First-principles data

| Crystal | Space group | System | Method | Remark | Result | measured |
|---|---|---|---|---|---|---|
| Ba4CoAu | C2/m | - | DFT-HSE06 | without LO-TO splitting | highest Γ-point phonon frequency 103 cm^-1 | - |
| YRhH$_6$ (yttrium rhodium hydride) | #166 | - | DFT-PBEsol | - | elastic stiffness c13 48.19 GPa; elastic stiffness c33 130.0 GPa; elastic stiffness c44 42.79 GPa; ν$_H$ 0.248; speed of sound (longitudinal, polycrystalline) 5.394 km/s; v$_t$ (polycrystal) 3.123 km/s | - |
| Ru-Ir compound RuIr$_3$ | #221 | fixed ZrIr$_3$ cell | PBEsol+SOC | - | N(E) within ~0.2 eV of E$_F$ 1.117 states/eV per atom | - |
| Sc$_3$Ag$_3$VS$_8$ (scandium silver vanadium sulfide) | #166 | - | PET-OMat-S (machine-learned potential) | - | lowest Γ-point phonon frequency excluding acoustic modes (imaginary reported as negative) -30.28 cm^-1 | - |
| C2H9N4O4As | Cc | - | r²SCAN+D3(BJ) | - | mean atomic volume 9.1 A^3/atom | - |
| uranium rhodium silicide URh2Si2 | I4/mmm | - | HISS | - | net spin moment 0.00 μB per atom | - |
| HfFeSi (hafnium iron silicide) | #129 | - | HISS | - | lowest Γ-point phonon frequency excluding acoustic modes (imaginary reported as negative) 102.3 cm^-1 | - |
| RbBr (rubidium bromide) | #160 | - | HISS | - | calculated minimum direct band gap 5.747 eV; hole effective mass (harmonic mean over directions) 1.652 m_e | RbBr (rock salt, Fm-3m): band gap 7.2 eV (mostly low-temperature values) |
| Ba-Cu-Au-Zn compound Ba$_8$Cu$_3$Au$_3$Zn$_2$ | #1 | - | DFT-r2SCAN | - | N(E) within ~0.4 eV of E$_F$ 0.751 states/eV per atom; E − E(Fmm2 order, 100% unlike pairs) 1.138 meV atom⁻¹ | - |
| MgRu$_2$CoC (magnesium ruthenium cobalt carbide) | #123 | - | rev-vdW-DF2 | - | formation enthalpy 0.02 eV atom⁻¹ | - |
| Sn$_3$HfS$_3$Se$_5$ | #156 | ε$_{biax}$ = +2% in the (0001) plane | DFT-PBEsol | - | calculated bandgap 0.65 eV | - |
| Zn$_3$Ge (zinc germanide) | #194 | - | DFT-PBEsol | - | calculated bandgap 0.00 eV | - |
| A-type Nd$_2$O$_3$ | - | - | PBEsol0 | - | net spin moment 1.20 μB per atom | - |
| Cd-Mn-Pd compound Cd$_4$MnPd$_5$ | #123 | - | SevenNet-l3i5 (machine-learned potential) | not the ground state | lowest Γ-point phonon frequency excluding acoustic modes (imaginary reported as negative) 37.55 cm^-1 | - |
| Ag2ZnGeSe4 | Pmn21 | - | evGW0@r²SCAN | - | calculated bandgap 1.01 eV | - |
| K$_2$ZrPoO$_6$ | #225 | - | DFT-HSE06 | - | mean atomic volume 13.8 A^3/atom | - |